Calculated properties

Formula & Symmetry & Functional & Remark & Result \\
\hline
ordered Hf$_{0.5}$Zr$_{0.5}$Al & P4/mmm & r²SCAN & - & (ρλ)_max (worst transport axis) 12.0 ×10⁻¹⁶ Ω m² \\
Fe7Ge4 & Cmcm & r²SCAN & - & magnetization 1.03 T; spin polarisation P(E$_F$) -60 % \\
Mg$_8$AgAl$_2$ & Immm & r²SCAN & - & V$_{zz}$(Ag) -2.21 ×10²¹ V/m²; electric field gradient asymmetry η at the silver nucleus 0.57; V$_{zz}$(Al) 0.61 ×10²¹ V/m²; electric field gradient asymmetry η at the aluminum nucleus 0.99; Al quadrupolar coupling magnitude 2.17 MHz; highest Al NQR frequency 0.576 MHz \\
Rb$_2$CaNiF$_6$ & Fm$\bar{3}$m & r²SCAN+U & - & convex hull distance ΔE$_{hull}$ 0.0 meV atom⁻¹; mass density 4.15 g/cc \\
Sn$_5$TeSe$_5$ & C2/m & r²SCAN+rVV10 & metallic, and in good metals electrons carry most of the heat & bulk-to-shear modulus ratio 2.53; compressional wave velocity 3.23 km/s; transverse sound velocity 1.64 km/s; Debye sound velocity v$_D$ 1.84 km/s; T$_D$ 180 K; minimum lattice thermal conductivity κ$_{min}$ 0.39 W/m·K \\
Ni(NH$_3$)$_2$Cl$_2$ (diamminedichloronickel(II)) & C2/m & r²SCAN+U+rVV10 & - & nearest-neighbour bond length d(N–H) 1.02 angstrom; nearest-neighbour bond length d(Ni–N) 2.04 angstrom; nearest-neighbour bond length d(H–Cl) 2.46 angstrom \\
Y$_2$MnHfO$_6$ & P2$_1$/c & r²SCAN+U & - & pressure derivative of the band gap -40.9 meV/GPa; calculated hydrostatic deformation potential of the gap (dE_g/dlnV) 5.77 eV; d ln M/d ln V 0.04; modulus of hydrostatic compression 141 GPa \\
Y$_3$CoGa$_3$ & C2/m & r²SCAN & - & B$_0$ 74 GPa \\